Simulation summary

monoclinic Hf₂TiN₃ (space group C2/m, no. 12), (100) face, slab thickness = 6.6 Å by r2SCAN meta-GGA (remark: doubtful) -> density of states within about 0.2 eV of the Fermi level 0.360 states/eV per atom
monoclinic PdNiGeSi (space group P2₁/m, no. 11) by r2SCAN+rVV10 -> density of states within about 0.2 eV of the Fermi level 0.332 states/eV per atom
TiV4Si3 (space group I4/mcm), (101) surface, 10.6 Å film by DFT-LDA -> density of states within about 0.2 eV of the Fermi level 0.882 states/eV per atom
PdAu (space group Pm-3m), (110) surface, 11.4 Å film by rev-vdW-DF2 (remark: doubtful) -> density of states within about 0.2 eV of the Fermi level 0.755 states/eV per atom
AgGaO2 (space group P3m1) by WC (remark: doubtful) -> density of states within about 0.2 eV of the Fermi level 0.198 states/eV per atom
Hg, (101) film, about 12 Å thick, with Zn for the outermost Hg by WC -> density of states within about 0.2 eV of the Fermi level 0.270 states/eV per atom
cubic MoNiSi (space group F-43m, no. 216), (110) face, slab thickness = 4.0 Å by DFT (PBE) (remark: doubtful) -> density of states within about 0.2 eV of the Fermi level 0.736 states/eV per atom, largest spin moment on one atom 0.000 μB
LiFeSSe (space group P3m1), (11-20) surface, 5.3 Å film by r2SCAN meta-GGA (remark: doubtful) -> density of states within about 0.2 eV of the Fermi level 0.912 states/eV per atom
FeB-type TiSi (space group Pnma, no. 62) by DFT (PBEsol) -> density of states within about 0.2 eV of the Fermi level 0.315 states/eV per atom
tetragonal TiMoCoAu (space group P4mm, no. 99), (110) face, slab thickness = 6.7 Å by DFT (PBE) -> density of states within about 0.2 eV of the Fermi level 1.310 states/eV per atom
hexagonal LaNiZn (space group P-62m, no. 189) by PW91 -> density of states within about 0.2 eV of the Fermi level 0.721 states/eV per atom
rhombohedral Y₂CO (space group R-3m, no. 166) by r2SCAN meta-GGA (remark: doubtful) -> density of states within about 0.2 eV of the Fermi level 0.043 states/eV per atom
cubic Mo (space group Im-3m, no. 229), (001) face, slab thickness = 4.7 Å by DFT (PBEsol) -> density of states within about 0.2 eV of the Fermi level 2.206 states/eV per atom
CoTi, (110)-oriented film, about 8 Å thick, with manganese in place of the outermost titanium by DFT (PBEsol) -> density of states within about 0.2 eV of the Fermi level 0.791 states/eV per atom, spin polarisation near the Fermi level -8.00 %, largest spin moment on one atom 3.454 μB
tetragonal ThCu₂Si₂ (space group P4/nmm, no. 129), (100) face, slab thickness = 8.2 Å by r2SCAN meta-GGA -> density of states within about 0.2 eV of the Fermi level 0.441 states/eV per atom
tetragonal Co₂HfSi₂ (space group I4/mmm, no. 139), (100) face, slab thickness = 5.5 Å by DFT (PBE) -> density of states within about 0.2 eV of the Fermi level 1.022 states/eV per atom